{"formula": "Nb-W-Mo compound Nb₂W₃Mo₂", "sg": "R3̄m, rhombohedral", "case": "(101̄1) surface, outermost layer Nb, subsurface Mo", "xc": "r2SCAN", "E_vac − E_F [eV]": 3.74}
{"formula": "Ti-Pt-Ga compound TiPt₅Ga", "sg": "P4/mmm, tetragonal", "case": "(001) surface, outermost layer Ga, subsurface 2 Pt", "xc": "r2SCAN", "E_vac − E_F [eV]": 4.08}
{"formula": "tantalum niobium gallium carbide (TaNbGaC)", "sg": "P6₃mc, hexagonal", "case": "(0001) surface, outermost layer Ga, subsurface Nb", "xc": "r2SCAN", "E_vac − E_F [eV]": 4.33}
{"formula": "HoCu4Ag", "sg": "F-43m", "case": "(111) surface, ending in 3 Cu over Ag", "xc": "r2SCAN", "E_vac − E_F [eV]": 4.23}
{"formula": "TaNiP8", "sg": "P-31c", "case": "(0001) surface, ending in P over 3 P", "xc": "r2SCAN", "E_vac − E_F [eV]": 5.04}
{"formula": "strontium cobalt ruthenium oxide (SrCoRuO₆)", "sg": "P312, trigonal", "case": "(101̄1) surface, outermost layer 2 O, subsurface Ru", "xc": "r²SCAN+U", "E_vac − E_F [eV]": 5.55}
{"formula": "Sc-Pd-Zn compound ScPdZn", "sg": "Cmcm, orthorhombic", "case": "(001) surface, outermost layer Zn, subsurface ScPd", "xc": "r2SCAN", "E_vac − E_F [eV]": 4.20}
{"formula": "Fe2P-type dimanganese phosphide", "sg": "P6̄2m, hexagonal", "case": "(101̄0) surface, outermost layer Mn, subsurface P, Mn and MnP", "xc": "r2SCAN", "E_vac − E_F [eV]": 4.25}
{"formula": "strontium copper germanide (SrCu₂Ge₂)", "sg": "I4/mmm, tetragonal", "case": "(001) surface, outermost layer a half layer of Sr, subsurface Ge", "xc": "r2SCAN", "E_vac − E_F [eV]": 2.31}
{"formula": "Sr-Mg compound Sr₂Mg₁₇", "sg": "P6₃/mmc, hexagonal", "case": "(0001) surface, outermost layer Mg, subsurface 3 Mg", "xc": "r2SCAN", "E_vac − E_F [eV]": 3.77}
{"formula": "Ba₂MnZn₂As₂O₂", "sg": "I4/mmm, tetragonal", "case": "(001) surface, outermost layer a half layer of Ba, subsurface As", "xc": "r2SCAN", "E_vac − E_F [eV]": 1.07}
{"formula": "yttrium rhodium germanide (Y₂Rh₃Ge₅)", "sg": "Ibam, orthorhombic", "case": "(110) surface, outermost layer Y, subsurface Rh", "xc": "r2SCAN", "E_vac − E_F [eV]": 3.72}
{"formula": "Zr3Au2Al", "sg": "Fd-3m", "case": "(110) surface, ending in Au over 2 Zr", "xc": "r2SCAN", "E_vac − E_F [eV]": 3.62}
{"formula": "titanium molybdenum silicide (TiMo₅Si₂)", "sg": "P4̄m2, tetragonal", "case": "(110) surface, outermost layer 2 Si, subsurface 2 Mo", "xc": "r2SCAN", "E_vac − E_F [eV]": 4.62}
{"formula": "Ca-Ag-Au-Ga compound CaAgAu₂Ga₂", "sg": "P3̄m1, trigonal", "case": "(101̄0) surface, outermost layer a half layer of CaAg, subsurface AuGa", "xc": "r2SCAN", "E_vac − E_F [eV]": 3.62}
{"formula": "La-Au-Al compound LaAuAl₃", "sg": "I4mm, tetragonal", "case": "(001) surface, outermost layer Au, subsurface 2 Al", "xc": "r2SCAN", "E_vac − E_F [eV]": 4.66}
{"formula": "Sc-Hf-Ag compound Sc₄HfAg₃", "sg": "P4/mmm, tetragonal", "case": "(001) surface, outermost layer Sc, subsurface Ag and Sc", "xc": "r2SCAN", "E_vac − E_F [eV]": 3.44}
{"formula": "yttrium platinum antimonide (Y₅Pt₂Sb)", "sg": "I4/mcm, tetragonal", "case": "(110) surface, outermost layer Y₄Pt₂, subsurface Pt", "xc": "r2SCAN", "E_vac − E_F [eV]": 3.25}
{"formula": "yttrium palladium germanide (YPdGe)", "sg": "Imm2, orthorhombic", "case": "(010) surface, outermost layer a half layer of Y, subsurface Pd", "xc": "r2SCAN", "E_vac − E_F [eV]": 2.38}
{"formula": "tantalum niobium oxide (Ta₁₂NbO₃₃)", "sg": "C2, monoclinic", "case": "(001) surface, outermost layer O, subsurface Nb", "xc": "r2SCAN", "E_vac − E_F [eV]": 5.32}
{"formula": "Y-Ag-Au-In compound Y₃AgAu₂In₃", "sg": "P6̄2m, hexagonal", "case": "(112̄1) surface, outermost layer 2 Au, subsurface 2 Y", "xc": "r2SCAN", "E_vac − E_F [eV]": 3.62}
{"formula": "titanium palladium carbide (Ti₂PdC)", "sg": "P6₃/mmc, hexagonal", "case": "(101̄1) surface, outermost layer Pd, subsurface Ti and C", "xc": "r2SCAN", "E_vac − E_F [eV]": 4.19}
{"formula": "Ca₃Ga₃Ge₃O₁₄", "sg": "P321, trigonal", "case": "(112̄0) surface, outermost layer Ga, subsurface 2 Ca", "xc": "r2SCAN", "E_vac − E_F [eV]": 3.65}
{"formula": "Tm-Ni-Sn compound Tm₂NiSn₆", "sg": "Cmmm, orthorhombic", "case": "(001) surface, outermost layer a half layer of Tm₂Sn₂, subsurface NiSn₄", "xc": "r2SCAN", "E_vac − E_F [eV]": 3.47}